{"compound": "a 5-atom Cu cluster on bare cubic TaN(100), distorted", "system": "lowest heaped or upright form", "method": "PBEsol", "remark": "a soft, vacancy-free slab, unlike the real crystal", "shortest Cu-Cu distance within the cluster [Å]": 2.33, "shortest distance to a surface N atom [Å]": 1.93, "net Bader charge on the cluster [e]": -0.13, "net Hirshfeld spin moment on the cluster [μB]": 0.0, "adhesion energy against the free cluster frozen in this shape (positive if bound) [eV]": 6.70}
{"compound": "neutral P atom interacting with a neutral Tl atom in vacuum", "system": "lowest electronic state found, classical scattering by the repulsive part of the potential, by centre-of-mass energy", "method": "scalar-relativistic CCSD(T)", "remark": "not checked against measurements", "momentum-transfer cross section (at 100 eV) [Å²]": 4.23, "momentum-transfer cross section (at 300 eV) [Å²]": 2.64, "momentum-transfer cross section (at 1000 eV) [Å²]": 1.42}
{"compound": "a-HfO2 with an OH site density of 6.7 sites/nm²", "system": "reaction O-H* + Hf(NMe2)4 → O-Hf(NMe2)3* + HNMe2 (Hf(NMe2)4 = tetrakis(dimethylamido)hafnium) at a full inhibitor layer of hexamethyldisilazane (bound by SiMe3(NHSiMe3) + H* → SiC3H9* + SiC3H11N; 2.5 per nm²), 1.19 nm² cell, gas at 10 Pa", "method": "transition-state theory on rev-vdW-DF2//r2SCAN+rVV10", "remark": "not checked against measurements; a surface atom is drawn up, over an unknown barrier; one patch of a glass that a learned potential made; the top may be a constrained point on the way into the layer; with estimated vibrations", "log10 of the reverse rate constant in s⁻¹ (250 °C)": 4.7}
{"compound": "ion-pair production in the gas phase (e + MnBr(CO) → Mn(CO)⁺ + Br⁻ + e)", "method": "PBE0-D3(BJ)//ωB97X-D3(BJ)", "remark": "not checked against measurements", "thermochemical threshold energy at 0 K [eV]": 7.25}
{"compound": "ZrO2 in the tetragonal P42/nmc structure with Ca replacing 3.12% of the cations, charge-balanced by vacancies on 1.56% of the O sites", "system": "clamped to the polar phase's (111) plane at -1% biaxial strain, in its own lowest orientation, one quasi-random Zr31CaO63 cell", "method": "HSE06 on r2SCAN+rVV10 geometries", "remark": "not checked against measurements", "highest filled level relative to the polar Pca21 film's (aligned at the anions) [eV]": -0.09, "lowest empty level relative to the polar Pca21 film's (aligned at the anions) [eV]": 0.43}
{"compound": "SrPd4B", "space_group": "Pnma", "system": "r2SCAN structure, axes b < a < c", "method": "LAK", "ballistic conductance per area (across the (001) plane) [×10¹⁵ S/m²]": 0.220, "ballistic conductance per area (across the (100) plane) [×10¹⁵ S/m²]": 0.406, "ballistic conductance per area (across the (010) plane) [×10¹⁵ S/m²]": 0.284, "ballistic conductance per area (across the (110) plane) [×10¹⁵ S/m²]": 0.338, "ballistic conductance per area (across the (101) plane) [×10¹⁵ S/m²]": 0.372, "ballistic conductance per area (across the (011) plane) [×10¹⁵ S/m²]": 0.276}
{"compound": "ZrN", "space_group": "Fm-3m", "system": "in tension along [100], other stresses relaxed", "method": "r2SCAN", "true tensile stress (at 1% tensile strain) [GPa]": 4.69, "true tensile stress (at 2.5% tensile strain) [GPa]": 10.9, "true tensile stress (at 5% tensile strain) [GPa]": 19.1, "true tensile stress (at 7.5% tensile strain) [GPa]": 25.0}
{"compound": "gaseous PN", "system": "name: phosphorus mononitride", "method": "ωB97X-D3(BJ)", "Hirshfeld charge on the P atom [e]": 0.30, "Hirshfeld charge on the N atom [e]": -0.30}
{"compound": "gaseous HfCl(OMe)3", "system": "name: chlorotrimethoxohafnium", "method": "ωB97M-V//ωB97X-D3(BJ)", "O 2p share of the orbital emptied by vertical ionization [%]": 78, "H 1s share of the orbital emptied by vertical ionization [%]": 14, "C 2p share of the orbital emptied by vertical ionization [%]": 6, "root-mean-square radius of the orbital emptied by vertical ionization [Å]": 2.5}
{"compound": "clean Si(001) 2×1", "system": "reaction As (second layer) + Si (top layer) → As (top layer) + Si (second layer) (direct exchange between the top two layers; the two bonded atoms swap places directly, with no adatom or vacancy to help), 2.36 nm² cell", "method": "rev-vdW-DF2//r2SCAN+rVV10", "remark": "not checked against measurements; a bare dimer is flat rather than buckled in some state", "activation barrier [eV]": 1.07, "reverse barrier [eV]": 1.91}
{"compound": "CO adlayer on the W(110) surface", "system": "1.14 nm² cell", "method": "rev-vdW-DF2", "remark": "a forced packing, past saturation; lies above a mixture of thinner and denser layers in rev-vdW-DF2", "mean adsorption energy per adsorbate (negative if bound) (15.8 per nm²) [eV]": -1.38}
{"compound": "the reaction SiFCH3* → SiCH3* + F* on Ni-terminated δ-Ni2Si(100) (axes b < a < c)", "method": "optB88-vdW//rev-vdW-DF2", "remark": "the same calculation in rev-vdW-DF2 missed its lab check", "activation barrier from the adsorbed reactant [eV]": 0.74}
{"compound": "wurtzite AlN(0001) film sandwiched between O-terminated IrO2(101) electrodes under short-circuit conditions", "system": "8 cation planes thick, rutile IrO2 strained to fit the film, single domain, polarized from bottom to top, with one N moved from the film's outermost layer into the electrode at the bottom interface, one per 50 Å², neutral cell", "method": "RPBE on r2SCAN+rVV10 geometries", "remark": "not checked against measurements; an electrode reconstructed; the vacancy moved or changed its form; the defect is spread over several sites", "energy to move that N into the electrode [eV]": -0.87}
{"compound": "gaseous AlCl(OH2)⁺", "system": "doublet, cation of: aquachloroaluminium", "method": "ωB97X-D3(BJ)", "Al-Cl distance [Å]": 2.049, "Al-O distance [Å]": 1.900, "Cl-Al-O angle [degrees]": 103}
{"compound": "zinc-blende SiGe", "space_group": "F-43m", "system": "B migration by the interstitial mechanism, an ordered alloy, path: the lowest for long-range travel, charge +1", "method": "PBEsol", "remark": "a rival form or path lies close; not checked against measurements", "migration volume (positive if pressure raises the barrier) [Å³]": -4.9, "slope of the migration barrier with tensile biaxial strain in the (001) plane (minimum over orientations) [meV/%]": -5, "slope of the migration barrier with tensile biaxial strain in the (001) plane (maximum over orientations) [meV/%]": 102, "slope of the migration barrier with tensile strain under uniaxial stress along [110] (minimum over orientations) [meV/%]": -64, "slope of the migration barrier with tensile strain under uniaxial stress along [110] (maximum over orientations) [meV/%]": 73}
{"compound": "GaN", "system": "oxygen incorporated on the nitrogen sublattice next to a gallium vacancy, charge 0, spin 1, about Cs symmetry", "method": "DD-PBE0 on HSE06 geometries", "remark": "the ground state is unsure", "net spin on all the Ga atoms [electrons]": -0.02, "net spin on all the N atoms [electrons]": 2.02, "net spin on all the O atoms [electrons]": 0.00}
{"compound": "a-Al2O3 with an OH site density of 7.2 sites/nm²", "system": "reaction [C6H13S]* + MoO2Cl2 → Cl* + [C6H13S]MoO2Cl at a full inhibitor layer of hexanethiol (bound by HexSH + OH* → C6H13S* + H2O; 4.5 per nm²), less one molecule per cell,, 1.11 nm² cell, gas at 10 Pa", "method": "transition-state theory on r2SCAN+rVV10", "remark": "not checked against measurements; from a constrained structure, not a true saddle; one patch of a glass that a learned potential made; the products lie above the transition state; the slab has a lower form; the top may be a constrained point on the way into the layer; with estimated vibrations", "Arrhenius activation energy of the reaction from the adsorbed state (400 °C) [eV]": 0.64, "log10 of the prefactor of the reaction from the adsorbed state in s⁻¹ (400 °C)": 12.4, "log10 of the rate constant of the reaction from the adsorbed state in s⁻¹ (400 °C)": 7.6, "log10 of the reaction probability per collision (400 °C)": -5.8}
{"compound": "ZrO2", "space_group": "Pca21", "system": "copper at an interstitial site", "method": "HSE06", "remark": "a lower state may be missing; the carriers may be the host's own; this method missed its lab check on levels", "zero phonon line (electron capture at charge +2) [eV]": 3.37, "relaxation energy (electron capture at charge +2) [eV]": 1.26, "mean phonon energy (electron capture at charge +2) [meV]": 69, "lower bound on the Huang Rhys factor (electron capture at charge +2)": 18.4, "classical barrier to nonradiative capture (electron capture at charge +2) [eV]": 0.88, "emission peak if radiative (electron capture at charge +2) [eV]": 2.11}
{"compound": "the gas-phase reaction SiH(OMe)3 → SiH(OMe)2 + OMe", "method": "r2SCAN-D4//PBE0-D3(BJ)", "remark": "not checked against measurements", "bond dissociation enthalpy at 298 K [kJ/mol]": 471.5}
{"compound": "rutile (001) TiO2/ZrO2 SL", "system": "7 and 1 cation planes in turn, stress-free, space group Pmna, the ideal rutile cell's axes a ≤ b, single domain at 0 K and fixed strain", "method": "r2SCAN+rVV10 with PBEsol's Born charges and ε∞", "remark": "this method missed its lab check; undoped rutile TiO2 comes out much too soft", "permittivity between fields of ±1 MV/cm (normal to the layers)": 219, "polarization induced by 1 MV/cm (normal to the layers) [μC/cm²]": 19.34, "energy density stored at 1 MV/cm (normal to the layers) [J/cm³]": 8.80}
{"compound": "bare Cu(111)", "system": "reaction SiH3(NiPr2) → C6H16NSi* + H* (by C-H scission; SiH3(NiPr2) = (diisopropylamino)silane) at a full inhibitor layer of butanethiol (bound by BuSH → C4H9S* + ½ H2; 6.1 per nm²), less one molecule per cell,, 1.48 nm² cell", "method": "r2SCAN+rVV10", "reacting C-H distance at the transition state [Å]": 1.95, "reacting H-Cu distance at the transition state [Å]": 1.75, "reacting C-Cu distance at the transition state [Å]": 3.48}
{"compound": "cleavage of adsorbed SiCl3F into adsorbed SiCl2F and one Cl adatom on the Si-terminated (021) face of TiSi2 in the C49 structure (lattice constants ordered a < c < b)", "method": "rev-vdW-DF2", "remark": "this method missed its lab check; the saddle is mainly another motion than the bond's breaking", "activation barrier from the adsorbed reactant [eV]": 0.52, "energy of the transition state relative to the gas-phase reactant [eV]": 0.18}
{"compound": "pristine W(110) compared to a-SiO2 with a surface OH density of 4.1 per nm²", "system": "initial uptake of HfCl4 after the inhibitor iodoethane (100 Pa; a layer with a one-molecule gap in each cell wherever it stays), precursor at 10 Pa", "method": "transition-state theory on rev-vdW-DF2//r2SCAN+rVV10 (no better than guessing on published processes)", "remark": "this method missed its lab check on sticking probabilities; first steps on ideal surfaces, not a film's selectivity; one patch of a glass that a learned potential made; the limits are for a further step that takes 1 s or no time; the slab has a lower form; this approach missed its lab check on selectivity; uptake on W(110) may be too high", "lower limit of log10 of the uptake rate on W(110) over that on SiO2 (350 °C)": -1.7, "upper limit of log10 of the uptake rate on W(110) over that on SiO2 (350 °C)": 1.0}
{"compound": "monoclinic (P21/c) HfO2 with Sc on 6.25% of the cation sites and compensating vacancies on 1.56% of the O sites", "system": "clamped to the polar phase's (001) plane at -3% biaxial strain, in its own lowest orientation, one quasi-random Hf30Sc2O63 cell", "method": "r2SCAN+rVV10", "monoclinic angle [degrees]": 97.7, "volume per cation site [Å³]": 32.87, "mean in-plane stress (positive if tensile) [GPa]": -14.8}